First-principles data

Bi4FeAl7O18 (P2, No. 3) | r2SCAN+U | hole mass (along b) 16 m_e
K2NiP2O6 (R-3m, No. 166) | r2SCAN+U | hole mass (in the ab plane) 9.3 m_e | hole mass (along c) 0.96 m_e
GdWN3 (P21/m) | r2SCAN | hole mass (at 8° from the normal to the ab plane) 0.53 m_e | hole mass (along b) 1.4 m_e | hole mass (at 8° from a) 5.2 m_e
ordered Sr0.5Ca0.5Mg15O16 (P4/mmm, No. 123) | r2SCAN | hole mass (in the ab plane) 2.7 m_e | hole mass (along c) 2.9 m_e